DFT results

## monoclinic ScBaKGe2O7 (space group Cc)
an optimally tuned hybrid with spin-orbit coupling results
calculated Eg: 6.82 eV

## orthorhombic hafnium nitride iodide (HfNI) (space group Pmmn)
DD-r²SCANH with spin-orbit coupling results
calculated Eg: 3.07 eV

## Mg2RuH6 (space group Fm-3m)
HSE06 results
calculated Eg: 4.53 eV

## hexagonal erbium dialuminide (ErAl2) (space group P6/mmm)
r2SCAN results
remark: 4f levels left out
calculated Eg: 0.00 eV